{"compound": "an isolated pair of neutral Sc and Ru atoms", "system": "lowest electronic state found, relative to the separate atoms", "method": "scalar-relativistic PBE0", "remark": "not checked against measurements", "interaction energy (0.6 Å apart) [eV]": 906.8, "interaction energy (0.7 Å apart) [eV]": 524.6, "interaction energy (0.8 Å apart) [eV]": 298.0, "interaction energy (0.9 Å apart) [eV]": 172.1, "interaction energy (1 Å apart) [eV]": 101.0, "interaction energy (1.1 Å apart) [eV]": 59.15}
{"compound": "K + Bi system (two neutral atoms in free space)", "system": "zero of energy at infinitely separated atoms, lowest electronic state obtained", "method": "scalar-relativistic CCSD(T)", "remark": "not checked against measurements; lacks spin-orbit coupling, which matters here", "interaction energy (1.1 Å apart) [eV]": 137.7, "interaction energy (1.2 Å apart) [eV]": 95.28, "interaction energy (1.3 Å apart) [eV]": 66.29, "interaction energy (1.4 Å apart) [eV]": 46.22, "interaction energy (1.5 Å apart) [eV]": 32.29, "interaction energy (1.6 Å apart) [eV]": 22.64}
{"compound": "N + I system (two neutral atoms in free space)", "system": "zero of energy at infinitely separated atoms, lowest electronic state obtained", "method": "scalar-relativistic PBE0", "remark": "not checked against measurements", "interaction energy (1.8 Å apart) [eV]": -1.865, "interaction energy (2 Å apart) [eV]": -2.136}
{"compound": "an isolated pair of neutral Ga and Kr atoms", "system": "lowest electronic state found, relative to the separate atoms", "method": "scalar-relativistic ωB97M-V", "remark": "not checked against measurements", "interaction energy (3.25 Å apart) [eV]": -0.002}
{"compound": "N + Cu system (two neutral atoms in free space)", "system": "zero of energy at infinitely separated atoms, lowest electronic state obtained", "method": "scalar-relativistic PBE0", "remark": "not checked against measurements", "interaction energy (0.4 Å apart) [eV]": 814.6, "interaction energy (0.45 Å apart) [eV]": 569.6, "interaction energy (0.5 Å apart) [eV]": 401.1, "interaction energy (0.6 Å apart) [eV]": 208.6, "interaction energy (0.7 Å apart) [eV]": 116.0, "interaction energy (0.8 Å apart) [eV]": 67.61}
{"compound": "an isolated pair of neutral Se and Bi atoms", "system": "lowest electronic state found, relative to the separate atoms", "method": "scalar-relativistic ωB97M-V", "remark": "not checked against measurements; lacks spin-orbit coupling, which matters here", "interaction energy (1.1 Å apart) [eV]": 160.0, "interaction energy (1.2 Å apart) [eV]": 104.4, "interaction energy (1.3 Å apart) [eV]": 68.73, "interaction energy (1.4 Å apart) [eV]": 45.16, "interaction energy (1.5 Å apart) [eV]": 29.21, "interaction energy (1.6 Å apart) [eV]": 18.29}
{"compound": "an isolated pair of neutral Cd and Xe atoms", "system": "lowest electronic state found, relative to the separate atoms", "method": "scalar-relativistic PBE0", "remark": "not checked against measurements", "interaction energy (2.4 Å apart) [eV]": 2.362, "interaction energy (2.6 Å apart) [eV]": 1.358, "interaction energy (2.8 Å apart) [eV]": 0.784, "interaction energy (3 Å apart) [eV]": 0.448, "interaction energy (3.25 Å apart) [eV]": 0.216, "interaction energy (3.5 Å apart) [eV]": 0.097}
{"compound": "an isolated pair of neutral Sr and Cd atoms", "system": "lowest electronic state found, relative to the separate atoms", "method": "scalar-relativistic Hartree-Fock", "remark": "not checked against measurements", "interaction energy (0.7 Å apart) [eV]": 925.0, "interaction energy (0.8 Å apart) [eV]": 561.1, "interaction energy (0.9 Å apart) [eV]": 342.7, "interaction energy (1 Å apart) [eV]": 216.0, "interaction energy (1.1 Å apart) [eV]": 141.1, "interaction energy (1.2 Å apart) [eV]": 95.02}
{"compound": "isolated neutral Si–Si atom pair", "system": "zero of energy at infinitely separated atoms, lowest electronic state obtained", "method": "scalar-relativistic LDA", "remark": "not checked against measurements", "interaction energy (0.9 Å apart) [eV]": 73.80, "interaction energy (1 Å apart) [eV]": 49.29, "interaction energy (1.1 Å apart) [eV]": 33.07, "interaction energy (1.2 Å apart) [eV]": 21.69, "interaction energy (1.3 Å apart) [eV]": 13.44, "interaction energy (1.4 Å apart) [eV]": 7.476}
{"compound": "isolated neutral Se–Se atom pair", "system": "zero of energy at infinitely separated atoms, lowest electronic state obtained", "method": "scalar-relativistic MP2", "remark": "not checked against measurements", "interaction energy (1.3 Å apart) [eV]": 34.63, "interaction energy (1.4 Å apart) [eV]": 20.77, "interaction energy (1.5 Å apart) [eV]": 11.49, "interaction energy (1.6 Å apart) [eV]": 5.377, "interaction energy (1.8 Å apart) [eV]": -1.007, "interaction energy (2 Å apart) [eV]": -3.202}
{"compound": "Sr + W system (two neutral atoms in free space)", "system": "zero of energy at infinitely separated atoms, lowest electronic state obtained", "method": "scalar-relativistic MP2", "remark": "not checked against measurements", "interaction energy (0.6 Å apart) [eV]": 1714.0, "interaction energy (0.7 Å apart) [eV]": 972.7, "interaction energy (0.8 Å apart) [eV]": 584.3, "interaction energy (0.9 Å apart) [eV]": 360.7, "interaction energy (1 Å apart) [eV]": 225.5}
{"compound": "Si + Y system (two neutral atoms in free space)", "system": "zero of energy at infinitely separated atoms, lowest electronic state obtained", "method": "scalar-relativistic LDA", "remark": "not checked against measurements", "interaction energy (1.1 Å apart) [eV]": 72.23, "interaction energy (1.2 Å apart) [eV]": 46.81, "interaction energy (1.3 Å apart) [eV]": 29.74, "interaction energy (1.4 Å apart) [eV]": 18.64, "interaction energy (1.5 Å apart) [eV]": 11.39, "interaction energy (1.6 Å apart) [eV]": 6.599}
{"compound": "Br + Pb system (two neutral atoms in free space)", "system": "zero of energy at infinitely separated atoms, lowest electronic state obtained", "method": "scalar-relativistic Hartree-Fock", "remark": "not checked against measurements", "interaction energy (0.35 Å apart) [eV]": 9836.5, "interaction energy (0.4 Å apart) [eV]": 6803.3, "interaction energy (0.45 Å apart) [eV]": 4801.3, "interaction energy (0.5 Å apart) [eV]": 3420.6, "interaction energy (0.6 Å apart) [eV]": 1850.1, "interaction energy (0.7 Å apart) [eV]": 1084.4}
{"compound": "Ag + In system (two neutral atoms in free space)", "system": "zero of energy at infinitely separated atoms, lowest electronic state obtained", "method": "scalar-relativistic ωB97M-V", "remark": "not checked against measurements", "interaction energy (0.35 Å apart) [eV]": 8834.5, "interaction energy (0.4 Å apart) [eV]": 6093.4, "interaction energy (0.45 Å apart) [eV]": 4402.2, "interaction energy (0.5 Å apart) [eV]": 3279.0, "interaction energy (0.6 Å apart) [eV]": 1870.5, "interaction energy (0.7 Å apart) [eV]": 1071.5}
{"compound": "an isolated pair of neutral Pd and Hg atoms", "system": "lowest electronic state found, relative to the separate atoms", "method": "scalar-relativistic r2SCAN", "remark": "not checked against measurements", "interaction energy (1.5 Å apart) [eV]": 34.59, "interaction energy (1.6 Å apart) [eV]": 21.99, "interaction energy (1.8 Å apart) [eV]": 8.122, "interaction energy (2 Å apart) [eV]": 2.235, "interaction energy (2.2 Å apart) [eV]": -0.071, "interaction energy (2.4 Å apart) [eV]": -0.822}
{"compound": "Zr + Pb system (two neutral atoms in free space)", "system": "zero of energy at infinitely separated atoms, lowest electronic state obtained", "method": "scalar-relativistic LDA", "remark": "not checked against measurements", "interaction energy (0.35 Å apart) [eV]": 10973.7, "interaction energy (0.4 Å apart) [eV]": 7556.2, "interaction energy (0.45 Å apart) [eV]": 5287.5, "interaction energy (0.5 Å apart) [eV]": 3782.8, "interaction energy (0.6 Å apart) [eV]": 2084.4, "interaction energy (0.7 Å apart) [eV]": 1223.2}
{"compound": "an isolated pair of neutral Sc and Sr atoms", "system": "lowest electronic state found, relative to the separate atoms", "method": "scalar-relativistic ωB97M-V", "remark": "not checked against measurements", "interaction energy (0.6 Å apart) [eV]": 818.0, "interaction energy (0.7 Å apart) [eV]": 508.4, "interaction energy (0.8 Å apart) [eV]": 323.8, "interaction energy (0.9 Å apart) [eV]": 207.9, "interaction energy (1 Å apart) [eV]": 136.9, "interaction energy (1.1 Å apart) [eV]": 92.32}
{"compound": "Mn + Ge system (two neutral atoms in free space)", "system": "zero of energy at infinitely separated atoms, lowest electronic state obtained", "method": "scalar-relativistic Hartree-Fock", "remark": "not checked against measurements", "interaction energy (0.25 Å apart) [eV]": 8488.6, "interaction energy (0.3 Å apart) [eV]": 5517.7, "interaction energy (0.35 Å apart) [eV]": 3799.9, "interaction energy (0.4 Å apart) [eV]": 2605.9, "interaction energy (0.45 Å apart) [eV]": 1796.6, "interaction energy (0.5 Å apart) [eV]": 1274.2}
{"compound": "Co + Hf system (two neutral atoms in free space)", "system": "zero of energy at infinitely separated atoms, lowest electronic state obtained", "method": "scalar-relativistic ωB97M-V", "remark": "not checked against measurements; lacks spin-orbit coupling, which matters here", "interaction energy (1.6 Å apart) [eV]": 2.384, "interaction energy (1.8 Å apart) [eV]": -0.329, "interaction energy (2 Å apart) [eV]": -0.596}
{"compound": "Kr + Hf system (two neutral atoms in free space)", "system": "zero of energy at infinitely separated atoms, lowest electronic state obtained", "method": "scalar-relativistic MP2", "remark": "not checked against measurements; lacks spin-orbit coupling, which matters here", "interaction energy (3 Å apart) [eV]": 0.249, "interaction energy (3.25 Å apart) [eV]": 0.138, "interaction energy (3.5 Å apart) [eV]": 0.055}
{"compound": "isolated neutral Ag–Ag atom pair", "system": "zero of energy at infinitely separated atoms, lowest electronic state obtained", "method": "scalar-relativistic PBE0", "remark": "not checked against measurements", "interaction energy (0.35 Å apart) [eV]": 8605.7, "interaction energy (0.4 Å apart) [eV]": 5912.6, "interaction energy (0.45 Å apart) [eV]": 4251.1, "interaction energy (0.5 Å apart) [eV]": 3153.6, "interaction energy (0.6 Å apart) [eV]": 1799.1, "interaction energy (0.7 Å apart) [eV]": 1025.0}
{"compound": "an isolated pair of neutral Zr and Pt atoms", "system": "lowest electronic state found, relative to the separate atoms", "method": "scalar-relativistic ωB97M-V", "remark": "not checked against measurements; lacks spin-orbit coupling, which matters here", "interaction energy (1.8 Å apart) [eV]": -0.057, "interaction energy (2 Å apart) [eV]": -3.392}
{"compound": "Nb + W system (two neutral atoms in free space)", "system": "zero of energy at infinitely separated atoms, lowest electronic state obtained", "method": "scalar-relativistic PBE0", "remark": "not checked against measurements", "interaction energy (0.8 Å apart) [eV]": 607.5, "interaction energy (0.9 Å apart) [eV]": 359.9, "interaction energy (1 Å apart) [eV]": 214.1}
{"compound": "C + Cr system (two neutral atoms in free space)", "system": "zero of energy at infinitely separated atoms, lowest electronic state obtained", "method": "scalar-relativistic CCSD(T)", "remark": "not checked against measurements", "interaction energy (0.8 Å apart) [eV]": 55.12, "interaction energy (0.9 Å apart) [eV]": 29.65, "interaction energy (1 Å apart) [eV]": 15.24, "interaction energy (1.1 Å apart) [eV]": 7.072, "interaction energy (1.2 Å apart) [eV]": 2.309, "interaction energy (1.3 Å apart) [eV]": -0.444}
{"compound": "C + Bi system (two neutral atoms in free space)", "system": "zero of energy at infinitely separated atoms, lowest electronic state obtained", "method": "scalar-relativistic LDA", "remark": "not checked against measurements; lacks spin-orbit coupling, which matters here", "interaction energy (0.8 Å apart) [eV]": 166.3, "interaction energy (0.9 Å apart) [eV]": 103.3, "interaction energy (1 Å apart) [eV]": 64.55, "interaction energy (1.1 Å apart) [eV]": 39.75, "interaction energy (1.2 Å apart) [eV]": 23.46, "interaction energy (1.3 Å apart) [eV]": 12.68}
{"compound": "Ga + Lu system (two neutral atoms in free space)", "system": "zero of energy at infinitely separated atoms, lowest electronic state obtained", "method": "scalar-relativistic Hartree-Fock", "remark": "not checked against measurements", "interaction energy (2.4 Å apart) [eV]": -0.302}
{"compound": "K + Lu system (two neutral atoms in free space)", "system": "zero of energy at infinitely separated atoms, lowest electronic state obtained", "method": "scalar-relativistic r2SCAN", "remark": "not checked against measurements", "interaction energy (2.2 Å apart) [eV]": 2.229, "interaction energy (2.4 Å apart) [eV]": 1.143, "interaction energy (2.6 Å apart) [eV]": 0.516, "interaction energy (2.8 Å apart) [eV]": 0.154, "interaction energy (3 Å apart) [eV]": -0.034, "interaction energy (3.25 Å apart) [eV]": -0.103}
{"compound": "an isolated pair of neutral K and Ag atoms", "system": "lowest electronic state found, relative to the separate atoms", "method": "scalar-relativistic MP2", "remark": "not checked against measurements", "interaction energy (1.3 Å apart) [eV]": 35.81, "interaction energy (1.4 Å apart) [eV]": 23.67, "interaction energy (1.5 Å apart) [eV]": 15.58, "interaction energy (1.6 Å apart) [eV]": 10.19, "interaction energy (1.8 Å apart) [eV]": 4.149, "interaction energy (2 Å apart) [eV]": 1.277}
{"compound": "Y + Bi system (two neutral atoms in free space)", "system": "zero of energy at infinitely separated atoms, lowest electronic state obtained", "method": "scalar-relativistic LDA", "remark": "not checked against measurements; lacks spin-orbit coupling, which matters here", "interaction energy (1.8 Å apart) [eV]": 11.43, "interaction energy (2 Å apart) [eV]": 3.264, "interaction energy (2.2 Å apart) [eV]": -0.873, "interaction energy (2.4 Å apart) [eV]": -2.718, "interaction energy (2.6 Å apart) [eV]": -3.303}
{"compound": "an isolated pair of neutral Mn and Ag atoms", "system": "lowest electronic state found, relative to the separate atoms", "method": "scalar-relativistic ωB97M-V", "remark": "not checked against measurements", "interaction energy (0.6 Å apart) [eV]": 1026.3, "interaction energy (0.7 Å apart) [eV]": 566.8, "interaction energy (0.8 Å apart) [eV]": 331.1, "interaction energy (0.9 Å apart) [eV]": 202.9, "interaction energy (1 Å apart) [eV]": 128.5, "interaction energy (1.1 Å apart) [eV]": 83.60}
{"compound": "Ar + Rb system (two neutral atoms in free space)", "system": "zero of energy at infinitely separated atoms, lowest electronic state obtained", "method": "scalar-relativistic r2SCAN", "remark": "not checked against measurements", "interaction energy (0.2 Å apart) [eV]": 12075.8, "interaction energy (0.25 Å apart) [eV]": 7386.5, "interaction energy (0.3 Å apart) [eV]": 4824.6, "interaction energy (0.35 Å apart) [eV]": 3342.1, "interaction energy (0.4 Å apart) [eV]": 2415.4, "interaction energy (0.45 Å apart) [eV]": 1742.9}
{"compound": "Y + I system (two neutral atoms in free space)", "system": "zero of energy at infinitely separated atoms, lowest electronic state obtained", "method": "scalar-relativistic ωB97M-V", "remark": "not checked against measurements", "interaction energy (2.4 Å apart) [eV]": -2.910}